Calculated properties

Crystal  Space group  Case  Theory  Enthalpy relative to the P31 phase [meV atom⁻¹]
C2H5NO2  P1  at 4 GPa  RPA@r2SCAN  -2.21